Relaxed structures from a DFT study of S on P's site at the P core of the 30° Shockley partial in InP (F-43m)

They can include metastable forms and reference structures, such as a clean host or a free molecule. Learned potentials proposed many of the starting structures, and made any amorphous part.

The defect in the dipole's cell (In288P287S, charge +1), relaxed in r2SCAN:
576
Lattice="22.3452 -20.4671 0.9988 21.172 20.4671 -0.9253 0 0 16.707" pbc="T T T"
P 13.007 9.794 -0.405
In 27.549 7.216 -0.256
P 27.512 9.774 -0.257
In 15.436 10.636 -0.274
In 29.907 10.639 -0.341
P 17.888 6.382 -0.227
P 25.141 6.372 -0.196
In 20.312 7.224 -0.192
P 20.282 9.779 -0.206
In 22.696 10.626 -0.202
P 15.468 13.195 -0.248
P 22.698 13.183 -0.162
In 17.892 14.045 -0.171
In 25.103 14.033 -0.198
In 25.218 3.817 -0.136
P 17.966 16.602 -0.076
P 25.132 16.59 -0.114
In 20.388 17.47 -0.055
In 22.939 0.413 0.022
In 15.911 0.466 0.036
S 13.508 -0.491 0.14
In 27.999 -2.979 0.234
In 13.561 -3.147 0.307
P 30.53 -7.226 0.391
P 32.977 -3.739 0.368
In 11.177 -6.582 0.485
In 32.95 -6.317 0.483
P 11.213 -4.05 0.493
P 8.736 -7.281 0.621
In 6.345 -3.009 0.74
In 35.417 -2.925 0.85
P 6.416 -0.443 0.868
In 4.072 0.469 0.992
P 42.967 -0.439 1.102
In 40.571 0.425 1.169
P 4.412 3.003 1.246
P 35.621 -0.393 1.281
In 6.856 3.841 1.305
P 6.922 6.394 1.42
In 35.926 3.884 1.519
P 9.985 -0.651 1.623
P 35.969 6.437 1.559
In 9.357 7.213 1.618
P 11.907 2.92 1.7
P 33.521 3.127 1.69
In 31.145 7.283 1.703
P 31.129 9.832 1.731
In 11.796 10.679 1.665
P 14.246 6.388 1.764
P 28.76 6.385 1.827
P 16.654 9.788 1.824
In 26.31 10.623 1.839
In 14.314 3.839 1.861
In 28.825 3.823 1.887
P 21.521 6.375 1.904
In 16.673 7.234 1.854
In 23.936 7.221 1.893
P 23.902 9.778 1.883
In 19.076 10.635 1.881
P 19.093 13.192 1.92
P 26.304 13.181 1.876
In 21.506 14.045 1.936
P 31.262 -0.453 1.978
P 19.178 2.974 1.954
P 26.425 2.968 1.956
In 21.597 3.821 1.967
P 21.568 16.603 2.03
In 23.976 17.468 2.001
P 24.171 -0.443 2.108
In 19.343 0.427 2.128
In 26.574 0.414 2.07
P 16.924 -0.436 2.187
In 12.195 0.437 2.205
P 19.532 -17.482 2.3
In 21.937 -16.619 2.252
P 22.007 -14.061 2.337
In 24.42 -13.21 2.342
In 21.999 -6.395 2.34
P 21.931 -3.839 2.265
In 17.121 -2.992 2.3
In 24.346 -2.993 2.27
In 33.508 0.66 2.333
In 17.199 -13.195 2.399
P 24.446 -10.651 2.373
P 17.202 -10.638 2.429
In 19.611 -9.798 2.378
In 26.866 -9.805 2.417
P 19.586 -7.24 2.361
P 26.857 -7.247 2.385
P 14.721 -3.846 2.433
P 29.233 -3.838 2.356
In 31.654 -2.949 2.393
In 14.754 -6.42 2.454
In 29.28 -6.394 2.46
In 9.957 -3.117 2.492
P 31.729 -10.682 2.561
In 12.373 -9.826 2.568
P 12.356 -7.269 2.612
P 34.164 -7.216 2.6
In 7.53 -6.442 2.719
In 36.599 -6.395 2.828
P 7.556 -3.886 2.778
In 7.815 0.441 2.811
P 36.66 -3.837 2.92
In 39.106 -3.006 3.018
P 2.985 -0.439 3.098
P 39.373 -0.458 3.238
In 0.592 0.436 3.161
In 36.981 0.374 3.351
P 8.141 2.935 3.373
P 37.099 2.959 3.572
In 10.596 3.726 3.743
P 10.59 6.306 3.723
In 34.773 7.265 3.665
In 32.379 3.984 3.805
P 32.343 6.514 3.795
In 13.004 7.221 3.836
P 13.007 9.79 3.772
In 29.923 10.651 3.832
In 27.555 7.233 3.916
P 27.522 9.79 3.918
In 15.433 10.642 3.903
P 15.456 13.203 3.929
P 15.532 2.977 3.978
P 30.034 2.967 3.963
In 17.963 3.826 4.032
In 25.217 3.821 4.036
P 17.889 6.379 3.953
P 25.149 6.377 3.978
In 20.311 7.226 3.988
P 20.287 9.782 3.97
In 22.701 10.633 3.975
P 22.715 13.193 4.013
In 17.881 14.044 4.011
In 25.123 14.049 3.979
In 30.121 0.387 4.105
P 22.811 2.969 4.063
P 17.945 16.601 4.113
P 25.19 16.612 4.061
In 20.365 17.466 4.126
P 27.729 -0.452 4.196
P 20.57 -0.439 4.203
In 15.671 0.44 4.25
In 22.971 0.418 4.185
P 23.135 -17.474 4.338
In 25.552 -16.61 4.342
In 20.725 -2.99 4.347
In 18.318 -16.629 4.397
P 25.63 -14.054 4.434
In 20.796 -13.21 4.431
P 23.209 -7.243 4.437
P 18.321 -3.842 4.386
P 25.564 -3.846 4.378
In 27.985 -2.994 4.419
P 13.237 -0.441 4.37
P 18.389 -14.064 4.475
In 28.052 -13.205 4.501
P 20.813 -10.649 4.465
P 28.092 -10.645 4.516
In 16.001 -9.804 4.529
In 23.227 -9.801 4.458
P 15.977 -7.248 4.525
In 18.382 -6.4 4.452
In 25.629 -6.402 4.462
P 32.991 -3.728 4.542
In 13.467 -2.997 4.494
P 13.601 -10.656 4.623
In 30.519 -9.792 4.629
P 30.534 -7.221 4.568
In 11.11 -6.371 4.676
In 32.954 -6.309 4.659
P 11.055 -3.773 4.696
P 8.729 -7.259 4.798
In 6.429 -3 4.911
In 35.458 -2.968 5.02
P 6.743 -0.441 5
In 4.293 0.429 5.137
In 33.594 0.653 5.131
P 42.888 -0.442 5.29
In 40.496 0.429 5.372
P 4.449 2.983 5.412
P 35.842 -0.47 5.484
In 6.883 3.822 5.463
P 6.935 6.381 5.581
In 35.952 3.893 5.678
P 35.977 6.443 5.741
In 9.365 7.207 5.783
In 11.796 10.679 5.839
P 11.844 2.888 5.923
P 33.565 3.104 5.862
P 14.232 6.365 5.947
In 31.137 7.293 5.901
P 31.126 9.838 5.913
In 14.275 3.806 6.039
In 28.813 3.828 6.029
P 28.754 6.389 5.999
In 16.66 7.224 6.028
P 16.65 9.781 5.997
In 26.309 10.617 6.016
P 19.192 2.977 6.129
P 26.415 2.968 6.129
In 21.606 3.824 6.145
P 21.527 6.377 6.079
In 23.94 7.22 6.066
P 23.901 9.776 6.059
In 19.073 10.63 6.056
P 19.095 13.187 6.092
P 26.297 13.173 6.059
In 21.508 14.045 6.107
P 31.468 -0.381 6.18
P 21.574 16.603 6.194
In 23.981 17.478 6.158
P 16.969 -0.437 6.286
P 24.141 -0.446 6.299
In 19.366 0.429 6.27
In 26.535 0.414 6.27
In 21.923 -16.615 6.43
P 19.514 -17.479 6.477
P 22.001 -14.057 6.514
In 24.413 -13.198 6.52
P 24.447 -10.641 6.549
P 19.582 -7.237 6.546
In 21.995 -6.395 6.522
P 14.712 -3.859 6.543
P 21.925 -3.839 6.45
P 29.26 -3.815 6.529
In 17.104 -2.99 6.459
In 24.339 -2.995 6.452
In 17.206 -13.191 6.576
P 17.203 -10.635 6.614
In 19.612 -9.795 6.559
In 26.869 -9.795 6.596
P 26.867 -7.235 6.561
In 14.756 -6.418 6.611
In 29.292 -6.376 6.636
In 31.683 -2.905 6.569
In 12.096 0.411 6.574
P 31.732 -10.687 6.733
In 12.373 -9.832 6.704
P 12.359 -7.28 6.701
P 34.162 -7.216 6.776
In 7.523 -6.455 6.907
In 9.919 -3.104 6.925
In 36.596 -6.398 7.018
P 7.524 -3.906 7
P 36.648 -3.842 7.127
In 39.086 -2.991 7.208
P 3.008 -0.427 7.19
In 7.679 0.451 7.233
In 0.61 0.437 7.278
P 39.315 -0.44 7.462
In 36.921 0.454 7.606
P 8.091 2.968 7.579
P 9.93 -0.628 7.745
P 37.1 3.009 7.762
In 34.76 7.276 7.841
In 10.556 3.751 7.937
P 10.577 6.326 7.905
P 13.007 9.795 7.948
In 32.364 3.9 7.953
P 32.351 6.455 7.961
In 12.997 7.226 8.011
In 29.905 10.637 8.013
P 15.557 2.98 8.144
P 29.996 3 8.128
P 17.896 6.392 8.127
In 27.549 7.215 8.098
P 20.284 9.784 8.147
P 27.511 9.772 8.097
In 15.436 10.637 8.079
P 15.468 13.196 8.105
In 30.175 0.452 8.21
P 22.811 2.967 8.244
In 17.972 3.843 8.198
In 25.219 3.817 8.218
P 25.141 6.372 8.158
In 20.317 7.231 8.162
In 22.698 10.629 8.151
P 22.698 13.185 8.192
In 17.892 14.045 8.183
In 25.102 14.033 8.156
P 25.128 16.59 8.24
P 27.779 -0.435 8.342
P 17.966 16.602 8.277
In 20.388 17.471 8.299
P 20.532 -0.433 8.394
In 15.859 0.449 8.389
In 22.94 0.414 8.377
P 23.141 -17.474 8.502
In 25.56 -16.612 8.499
In 20.704 -2.985 8.525
P 13.523 -0.48 8.497
In 18.33 -16.618 8.584
P 25.633 -14.056 8.599
In 20.799 -13.206 8.611
P 20.819 -10.646 8.642
In 23.232 -9.798 8.637
P 23.216 -7.24 8.613
In 18.364 -6.393 8.631
In 25.635 -6.394 8.637
P 18.295 -3.833 8.562
P 25.576 -3.838 8.552
In 27.998 -2.979 8.587
P 18.393 -14.057 8.655
In 28.059 -13.218 8.665
P 28.093 -10.655 8.689
In 15.984 -9.799 8.707
P 15.955 -7.238 8.704
P 30.531 -7.228 8.744
P 32.977 -3.739 8.721
In 13.544 -3.037 8.651
P 13.574 -10.632 8.801
In 30.519 -9.8 8.802
In 11.172 -6.575 8.838
In 32.95 -6.318 8.836
P 11.226 -4.057 8.848
P 8.735 -7.286 8.974
In 6.341 -3.007 9.093
In 35.418 -2.925 9.203
P 6.393 -0.443 9.227
In 4.058 0.471 9.348
P 42.967 -0.439 9.456
In 40.57 0.425 9.522
P 35.622 -0.393 9.635
P 4.408 3.005 9.6
In 6.854 3.839 9.655
P 6.922 6.393 9.773
In 35.926 3.885 9.873
P 35.969 6.437 9.913
P 9.974 -0.639 9.987
P 33.521 3.127 10.043
In 9.357 7.214 9.966
In 11.796 10.679 10.017
P 11.894 2.926 10.068
P 14.246 6.39 10.117
In 31.144 7.281 10.056
P 31.128 9.83 10.084
In 14.302 3.837 10.193
In 28.825 3.822 10.241
P 28.76 6.384 10.181
In 16.672 7.235 10.204
In 23.937 7.222 10.246
P 16.655 9.79 10.178
P 23.902 9.778 10.236
In 19.076 10.636 10.234
In 26.31 10.623 10.192
P 26.303 13.18 10.229
P 31.262 -0.453 10.331
P 19.183 2.977 10.306
P 26.424 2.968 10.311
In 21.599 3.824 10.321
P 21.524 6.377 10.257
P 19.092 13.193 10.274
In 21.506 14.046 10.29
In 26.573 0.414 10.425
P 21.567 16.603 10.384
In 23.975 17.469 10.355
P 16.944 -0.428 10.538
P 24.17 -0.442 10.464
In 12.236 0.418 10.496
In 19.348 0.43 10.486
In 21.937 -16.619 10.605
P 21.928 -3.838 10.617
In 24.344 -2.993 10.624
P 19.532 -17.481 10.653
P 22.007 -14.061 10.69
In 24.421 -13.21 10.694
P 24.446 -10.651 10.725
In 19.61 -9.796 10.731
P 19.584 -7.238 10.713
P 26.857 -7.247 10.737
In 21.997 -6.394 10.694
P 29.233 -3.838 10.709
In 17.104 -2.981 10.653
In 31.654 -2.95 10.746
In 33.508 0.66 10.686
In 17.199 -13.193 10.754
P 17.201 -10.636 10.784
In 26.866 -9.805 10.769
In 14.749 -6.41 10.803
In 29.28 -6.394 10.812
P 14.709 -3.848 10.764
In 9.954 -3.107 10.824
P 31.729 -10.681 10.913
In 12.373 -9.828 10.92
P 12.356 -7.275 10.961
P 34.165 -7.215 10.953
In 7.528 -6.441 11.069
P 7.556 -3.887 11.13
In 36.599 -6.395 11.182
In 7.821 0.433 11.154
P 36.66 -3.837 11.273
In 39.107 -3.006 11.372
P 2.979 -0.439 11.457
In 0.588 0.436 11.517
P 39.374 -0.458 11.593
In 36.982 0.374 11.704
P 8.131 2.932 11.728
P 37.1 2.959 11.926
In 34.773 7.265 12.019
In 10.579 3.741 12.079
P 10.584 6.318 12.08
P 32.343 6.514 12.149
P 13.007 9.791 12.126
In 32.379 3.984 12.159
In 13.001 7.222 12.185
In 29.922 10.65 12.184
P 15.528 2.978 12.319
P 30.034 2.966 12.317
P 17.888 6.378 12.305
P 25.149 6.377 12.332
In 20.31 7.226 12.34
In 27.555 7.232 12.27
P 20.286 9.782 12.324
P 27.521 9.79 12.272
In 15.433 10.642 12.256
In 22.701 10.633 12.328
P 15.456 13.203 12.283
In 25.123 14.049 12.331
P 22.811 2.969 12.418
In 17.96 3.825 12.377
In 25.217 3.821 12.391
P 22.715 13.193 12.367
In 17.881 14.045 12.365
P 25.191 16.613 12.415
P 27.73 -0.452 12.55
In 22.972 0.418 12.544
In 30.122 0.387 12.459
P 17.945 16.601 12.468
In 20.365 17.466 12.481
P 20.572 -0.439 12.563
In 15.667 0.44 12.581
P 23.133 -17.473 12.691
In 25.55 -16.61 12.695
P 18.32 -3.842 12.733
P 25.564 -3.847 12.731
In 20.725 -2.991 12.7
P 13.228 -0.44 12.733
In 18.318 -16.629 12.751
P 18.389 -14.064 12.828
P 25.629 -14.054 12.788
In 20.796 -13.211 12.784
P 20.814 -10.65 12.817
In 23.228 -9.802 12.81
P 23.209 -7.244 12.789
In 18.381 -6.4 12.805
In 25.629 -6.402 12.815
In 13.466 -2.996 12.821
In 27.985 -2.994 12.772
In 28.051 -13.204 12.852
P 28.092 -10.644 12.869
In 16 -9.801 12.884
P 15.974 -7.242 12.876
P 30.535 -7.221 12.92
P 32.991 -3.727 12.895
P 13.601 -10.656 12.977
In 30.519 -9.792 12.981
In 11.11 -6.376 13.02
In 32.954 -6.309 13.012
P 11.057 -3.778 13.031
P 8.729 -7.26 13.149
In 6.43 -3 13.259
In 35.458 -2.968 13.374
P 6.747 -0.44 13.351
In 4.296 0.429 13.49
In 33.595 0.653 13.484
P 42.887 -0.442 13.647
In 40.495 0.429 13.727
P 35.842 -0.47 13.838
P 4.447 2.983 13.766
In 6.878 3.826 13.811
P 6.933 6.384 13.936
In 35.953 3.893 14.031
P 35.977 6.444 14.095
In 9.36 7.215 14.137
P 33.565 3.104 14.216
In 11.795 10.68 14.193
P 11.84 2.91 14.276
P 14.23 6.365 14.299
In 31.138 7.294 14.255
P 31.126 9.84 14.266
In 14.278 3.808 14.375
In 28.814 3.829 14.383
P 21.524 6.374 14.432
P 28.755 6.39 14.353
In 16.66 7.222 14.378
In 23.938 7.219 14.42
P 16.649 9.78 14.351
P 23.901 9.775 14.413
In 19.072 10.628 14.409
In 26.309 10.617 14.369
P 19.095 13.186 14.446
P 26.298 13.174 14.412
P 31.469 -0.381 14.534
P 19.184 2.973 14.48
P 26.415 2.968 14.484
In 21.603 3.821 14.498
In 21.509 14.044 14.461
P 21.575 16.603 14.548
In 23.983 17.477 14.512
P 16.95 -0.447 14.633
In 19.36 0.426 14.625
In 26.537 0.414 14.624
P 24.144 -0.447 14.655
P 19.515 -17.479 14.83
In 21.923 -16.615 14.784
P 21.927 -3.841 14.802
In 17.121 -2.999 14.813
In 24.342 -2.996 14.805
P 22.001 -14.057 14.868
In 17.207 -13.191 14.93
In 24.414 -13.199 14.873
P 24.447 -10.642 14.902
In 19.613 -9.797 14.911
In 26.869 -9.795 14.949
P 19.584 -7.239 14.897
P 26.867 -7.235 14.915
In 21.997 -6.397 14.875
P 14.716 -3.844 14.883
P 29.26 -3.815 14.882
In 31.683 -2.905 14.922
In 12.024 0.42 14.852
P 17.203 -10.634 14.967
In 14.757 -6.42 14.963
In 29.292 -6.376 14.989
P 31.73 -10.682 15.088
In 12.374 -9.832 15.057
P 12.359 -7.277 15.051
P 34.162 -7.215 15.13
In 9.925 -3.12 15.249
In 7.525 -6.456 15.258
In 36.596 -6.398 15.372
P 7.528 -3.904 15.351
P 36.648 -3.842 15.481
P 3.014 -0.428 15.545
In 39.086 -2.991 15.561
In 0.614 0.437 15.634
In 7.689 0.458 15.575
P 39.314 -0.44 15.816
P 8.09 2.972 15.93
In 36.92 0.454 15.959
P 9.951 -0.641 16.093
P 37.1 3.009 16.116
In 34.76 7.277 16.195
In 10.546 3.763 16.287
In 32.365 3.901 16.307
P 10.576 6.332 16.261
P 32.351 6.457 16.315
In 12.998 7.226 16.365
P 15.535 2.97 16.498
P 29.997 3 16.482
In 30.177 0.452 16.563
P 22.809 2.966 16.597
In 17.969 3.834 16.551
P 20.529 -0.436 16.746
P 27.782 -0.435 16.696
P 23.141 -17.475 16.857
In 18.33 -16.619 16.937
In 25.56 -16.613 16.853
P 18.303 -3.84 16.915
P 25.578 -3.838 16.906
In 20.713 -2.988 16.878
P 18.393 -14.057 17.008
P 25.632 -14.057 16.954
In 20.8 -13.207 16.965
In 28.058 -13.217 17.02
P 28.092 -10.654 17.044
P 20.82 -10.647 16.995
In 23.233 -9.799 16.99
P 23.217 -7.241 16.966
In 18.369 -6.401 16.984
In 25.636 -6.395 16.991
In 15.984 -9.8 17.06
P 15.956 -7.237 17.057
P 13.574 -10.63 17.155
In 30.517 -9.798 17.158
